DFT results

crystal; space group; system; theory; remark; result
gaseous TiHF⁻; -; doublet, anion of: fluorohydridotitanium; B2GP-PLYP-D3(BJ)//ωB97X-D3(BJ); a ground state's spin is unsure; electronic energy of the quartet relative to the doublet 0.08 eV
Ir(111) slab with a CHC adsorbate layer; -; 1.03 nm² cell; rev-vdW-DF2; "the surface itself rearranges; at best metastable in rev-vdW-DF2; a forced packing, past saturation"; "work function (9.7 per nm²) 4.12 eV; mean Bader charge per adsorbate (9.7 per nm²) -0.35 e"
silicon; #227; S substituting for Si at an intrinsic stacking fault (ISF) on (111), charge 0; r2SCAN (VASP); -; "Bader charge of S (on the site nearest the fault plane) -1.0 e; shortest S-Si distance (on the site nearest the fault plane) 2.443 Å; displacement of S off its site (on the site nearest the fault plane) 0.01 Å; Bader charge of S (far from the fault) -1.0 e; shortest S-Si distance (far from the fault) 2.450 Å; displacement of S off its site (far from the fault) 0.01 Å"
an O vacancy with added Cl near the interface of amorphous SiO2 on amorphous InGaZnO4 (model 2); -; 0.4 Å into the amorphous SiO2 from interface 1; HSE06; "one site in one model; includes a wider rearrangement of the stack; not checked against measurements"; "binding energy (positive if bound) relative to a free Cl atom (charge +1 before and after) 4.39 eV; binding energy (positive if bound) relative to a free Cl atom (Fermi level at the VBM of amorphous InGaZnO4) 2.68 eV; binding energy (positive if bound) relative to a free Cl atom (Fermi level at mid-gap of amorphous InGaZnO4) 3.99 eV; binding energy (positive if bound) relative to a free Cl atom (Fermi level at the CBM of amorphous InGaZnO4) 3.15 eV"
Mo(N(CH3)2) fragment adsorbed on the (111) surface of molybdenum; -; -; optB88-vdW//rev-vdW-DF2; the same calculation in rev-vdW-DF2 missed its lab check; formation energy (against Mo(s), CH4(g), NH3(g) and H2(g)) 0.43 eV
uncovered Pt(111) substrate; -; one impact of a neutral 6.8 eV Xe atom, incident at 30° from the normal, on a line that passes 1.75 Å from Pt at the top and 1.50 Å from Pt at the top, slab at 0 K, depths below the host's highest atom, negative above it; r2SCAN molecular dynamics; one trajectory, not a mean; "kinetic energy of the projectile (at 1.3 fs) 6.86 eV; kinetic energy of the projectile (at 24 fs) 6.91 eV; kinetic energy of the projectile (at 44.4 fs) 6.93 eV; kinetic energy of the projectile (at 64.9 fs) 6.67 eV; kinetic energy of the projectile (at 86.4 fs) 5.01 eV; kinetic energy of the projectile (at 96.3 fs) 3.88 eV"
slab model of the orthorhombic Pca21 HfO2 (001) surface (free-standing, 8 cation layers); -; polar axis c, with 2 H2O taken up on each face and 1 × (H⁺ taken off on the positive face and H⁺ added on the negative face) per 26 Å² cell; one-shot HSE06 on r2SCAN+rVV10 orbitals and geometries; "this method missed its lab check; sensitive to the arrangement of H; the k-mesh can miss a band edge"; "ionisation energy (from the bulk band edge, polarization's positive face) 6.91 eV; ionisation energy (from the bulk band edge, polarization's negative face) 5.99 eV"
reaction NbCp(CO)4(g) + 16/3 SiH2Cl2(g) → NbSi2(s) + 10/3 SiHCl3(g) + 5/3 CH3CCH(g) + 4 CO(g) + 5/2 H2(g) + 2/3 HCl(g); -; -; ωB97M-V with measured sublimation enthalpies and rev-vdW-DF2's formation energy of the solid; this method missed its lab check; reaction enthalpy at 298 K 2.19 eV
an extra Mo atom in amorphous Si4O5N2; -; charge +2, Fermi level at mid-gap, mean over cells' lowest sites; r²SCAN; "not checked against measurements; a learned potential made the glass"; "solution energy (against bulk Mo) 4.62 eV; solution energy (against a free Mo atom) -1.00 eV"
the aqueous cleavage of the Si-N bond of Si(NH2)2(OH)-NHSiH3 (a cluster model of silicon nitride) by HF with HCl; -; 3 further explicit waters, etchant at 1 mol/L, its parts already together, associative path; PBE0-D3(BJ)/SMD//B3LYP-D4; "this method missed its lab check; in ωB97M-V/SMD it lies below a neighboring minimum, so is no barrier from that side"; Gibbs energy of the third transition state relative to the separated reactants (H transfer, 25 °C) -73.4 kJ/mol
perovskite SrTiO3 with 4 Ca for Sr in 8 formula units; -; one quasi-random cell, (001) film clamped to the lattice of SrVO3, space group Pm, pseudocubic axes a ≤ b, single domain at 0 K and fixed strain; r2SCAN+rVV10 with PBEsol's Born charges and ε∞; "this method missed its lab check; the perovskite cell's tilts and polarity may come from its cation order; for one orientation of the dopants; the field probably drives it into or near another form; the cell is polar, so this may be a frozen ferroelectric's response; omits the quantum motion that keeps real SrTiO3 non-polar"; "permittivity between fields of ±1 MV/cm (normal to the film) 75.0; polarization induced by 1 MV/cm (normal to the film, in the stiffer sense) 4.63 μC/cm²; energy density stored at 1 MV/cm (normal to the film, in the stiffer sense) 2.20 J/cm³"
aqueous cleavage of the Si-Si bond of Si(SiH3)(PH2)(OH)-SiH3 (a cluster model of silicon with phosphorus) by F⁻; -; 3 further explicit waters, etchant at 1 mol/L, associative path; LC-ωPBE-D3(BJ)/SMD//B3LYP-D4; "this method missed its lab check; the change with temperature is unreliable"; log10 of the Eyring rate per bond in s⁻¹ (80 °C, 1 mol/L of etchant) -2.1
ordered Hf0.5Zr0.5O2; #7; nearest-neighbor Sc_{Hf}–H_{i} pair, polar orthorhombic phase, Hf and Zr in alternate (001) planes, charge 0, C1 symmetry, local vibrational mode: the highest of 3, mainly a stretch of O-H; r²SCAN; -; "share of the mode's kinetic energy (on the defect's H) 0.94; share of the mode's kinetic energy (on an O 0.97 Å from the defect's H) 0.06"
amorphous SiO2 slab terminated with OH at an areal density of 4.1 nm⁻²; -; "etch step (*O)2SiF2 + PF3(g) → (*O)SiF3 + *OPF2 (PF3 breaking the Si-O back bond; once the site has reacted with 1 HF), at the Si that starts bonded to F at 1.57, F at 1.58, O at 1.60 and O at 1.61 Å, whose 1.61 Å bond breaks, 1.45 nm² cell"; HSE06-D3(BJ)//r2SCAN+rVV10 with a CCSD(T) cluster correction; "r2SCAN+rVV10 missed its lab check on barriers; one patch of a glass that a learned potential made; one site of one small amorphous model; the surface is metastable, as it has a lower form"; "activation barrier (from the adsorbed state) 2.30 eV; transition-state energy (relative to the separated reactants) 1.74 eV; reverse barrier 2.00 eV; overall barrier (largest rise from any state to a later one) 2.30 eV"
amorphous Si3N4 with 4.3 NH2 and 4.3 NH per nm²; -; "reaction CHO2* + H2O → HCOOH + OH* at a full inhibitor layer of HCOOH (bound by HCOOH + NH2* → CHO2* + NH3; 4.3 per nm²), 1.16 nm² cell, gas at 10 Pa"; transition-state theory on HSE06-D3(BJ)//r2SCAN+rVV10; "r2SCAN+rVV10 missed its lab check on layers' densities and losses; its edge-sharing tetrahedra may be unusually reactive; one patch of a glass that a learned potential made; the loss may only thin the layer; the slab has a lower form"; "log10 of the net rate per site in s⁻¹, ignoring competing reactions (150 °C) -3.8; log10 of the net rate per site in s⁻¹, ignoring competing reactions (250 °C) -3.1; log10 of the net rate per site in s⁻¹, ignoring competing reactions (350 °C) -2.6; log10 of the net rate per site in s⁻¹, ignoring competing reactions (450 °C) -2.2"
two-atom system of uncharged Li and Cd in free space; -; lowest electronic state found, the interaction energy over the bare nuclei's repulsion; scalar-relativistic r2SCAN; not checked against measurements; "screening function (1.4 Å apart) 0.00500; screening function (1.5 Å apart) 0.00388; screening function (1.6 Å apart) 0.00302; screening function (1.8 Å apart) 0.00183; screening function (2 Å apart) 0.000975; screening function (2.2 Å apart) 0.000375"
decomposition of chemisorbed or physisorbed AlCl3I to surface-bound AlCl3 and I on Al/Sc-terminated Al3Sc(111); -; -; harmonic transition-state theory on optB88-vdW//rev-vdW-DF2; the same calculation in rev-vdW-DF2 missed its lab check on barriers; "log10 of the forward rate constant in s⁻¹ (200 °C) 10.1; log10 of the forward rate constant in s⁻¹ (300 °C) 10.5; log10 of the forward rate constant in s⁻¹ (400 °C) 10.8; log10 of the backward rate constant in s⁻¹ (300 °C, per site at unit coverages) 4.7"
gas-phase dissociation BMe(OH)⁻ → BMe + OH⁻; -; -; ωB97M-V//ωB97X-D3(BJ); not checked against measurements; dissociation energy at 0 K 3.56 eV
Au2InGa2; #194; r2SCAN structure; GGA-PBEsol; -; mean Fermi velocity 10.3 ×10⁵ m/s
removal of SiH3 from gaseous Ta(SiH3)Cl4 to leave TaCl4; -; -; B2GP-PLYP-D3(BJ)//ωB97X-D3(BJ); not checked against measurements; bond dissociation energy at 0 K 2.05 eV
Al_Mo at the (112)[1-10] STGB in C11b MoSi2; -; 2.44 solute atoms per nm²; LAK + Landauer transport; "the same calculation in r2SCAN missed its lab check on pure metals' clean boundaries; may not be converged; sensitive to the cell, as the crystal has few channels"; "specific resistance added to the clean boundary's 4.8 fΩ m²; specific resistance 21.2 fΩ m²; mean electron reflection probability 71.1 %; Landauer conductance per area 0.03361 ×10¹⁵ S/m²"
one N atom replacing one O atom in amorphous In-Ga-Zn oxide (In:Ga:Zn atomic ratio 2:2:1); -; at an O site originally bonded to In at 2.05 Å, In at 2.07 Å, In at 2.14 Å; DD-PBE0; "a learned potential made the glass; not checked against measurements, and a related check on crystals missed; a single hole may be bound too weakly; one site in one model"; effective correlation energy U -0.26 eV
thermal ALD, film: NiAl, starting surface: NiAl(110), mixed Al/Ni termination, pulse sequence: Ni(CO)4, Al(CH3)3, H2; -; doses: 10 Pa for 2 s then 100 Pa for 10 s then 100 Pa for 10 s, with 5 s purges; a mean-field microkinetic model on RPBE//rev-vdW-DF2 (worse than guessing on published processes); "this model missed its lab check; growth from the precursor alone may be false; the model has no sink for the precursor's carbon, so any that stays limits growth; no growth of NiAl, with solid C favoured; that may be false, as this functional puts deposition too far uphill"; "net Al growth per cycle (200 °C) 0.00 atoms/nm²; net Ni growth per cycle (200 °C) 0.00 atoms/nm²"
amorphous InGaZnO4 of low density (5.53 g/cm³); -; "O atom (bonded to 1 In, 1 Ga and 1 Zn; to 1 In, 1 Ga and 2 Zn without the defect; 2.49 Å from the defect) at an O vacancy (charge +2; the missing O was bonded to 2 In and 1 Ga; nearest metals In at 2.4 Å, In at 2.5 Å, Ga at 2.9 Å, Ga at 3.0 Å and Zn at 3.1 Å)"; LAK on r2SCAN geometries; "such values missed their lab check; a learned potential made the glass"; quadrupole coupling C_Q of ¹⁷O 4.11 MHz